First-principles data

Compound  Space group  Theory  Bulk modulus K [GPa]  expt.
NiAs-type NiTe  P63/mmc  r2SCAN  54  bulk modulus 103 GPa
NaSrCd₂GeBi  P2₁/m, monoclinic  r2SCAN  40  -
CaScGaH₂  I4mm, tetragonal  r2SCAN  64  -
Li₂BaSn  Pmmn, orthorhombic  r2SCAN  24  -